DFT results

With PBEsol, we obtain for a single Ru adatom on the Cu_0.75Sn_0.25 top layer of Cu(111) (remark: not checked against measurements; functionals disagree on its spin; the added element's arrangement is assumed) a minimum activation energy for surface diffusion by hopping of 0.552 eV and an exchange-mechanism migration barrier of the adatom at the surface of 1.056 eV.
With r2SCAN+rVV10, we obtain for one adsorbed Ta atom on an W(110) substrate (remark: this method missed its lab check on barriers) a minimum activation energy for surface diffusion by hopping of 0.742 eV.
Calculations on a single Cu adatom on the Ta_0.75Mo_0.25 top layer of Ta(110) with r2SCAN+rVV10 (remark: not checked against measurements; the program warned about an electronic state; the added element's arrangement is assumed) yield a minimum activation energy for surface diffusion by hopping of 0.414 eV.
With PBEsol, we obtain for a single W adatom on S-covered Ru(0001) (θ_S = 0.25 ML) (remark: not checked against measurements; the added element's arrangement is assumed) a minimum activation energy for surface diffusion by hopping of 0.966 eV.
With r2SCAN+rVV10, we obtain for an isolated Cu adatom on a pseudomorphic Pt monolayer on Ir(111) (remark: not checked against measurements; the added element's arrangement is assumed) a minimum activation energy for surface diffusion by hopping of 0.174 eV.
Calculations on a single Cu atom adsorbed on a pseudomorphic Nb bilayer on Mo(110) with RPBE (remark: not checked against measurements; the added element's arrangement is assumed) yield a minimum activation energy for surface diffusion by hopping of 0.214 eV.
With r2SCAN+rVV10, we obtain for a single Ru adatom on C-covered Co(0001) (θ_C = 0.25 ML) (remark: not checked against measurements; the adatom is metastable, as it's lower once it enters or rearranges the surface; it may sink or react before it hops; the added element's arrangement is assumed) a minimum activation energy for surface diffusion by hopping of 1.549 eV.
With PBEsol, we obtain for a single Ru adatom on Rh(111) under 3% of biaxial tension (remark: not checked against measurements; functionals disagree on its spin) a minimum activation energy for surface diffusion by hopping of 0.502 eV.